Calculated properties

O vacancy with added F near the interface of monoclinic HfO2(001) on amorphous SiO2, z = 0.5 Å into m-HfO2, with z = 0 at interface 2; r2SCAN (remark: one site in one model; shallow levels aren't counted; includes a wider rearrangement of the stack); stable charge with the Fermi level at the VBM of monoclinic HfO2: 1 e; stable charge with the Fermi level at the CBM of monoclinic HfO2: -2 e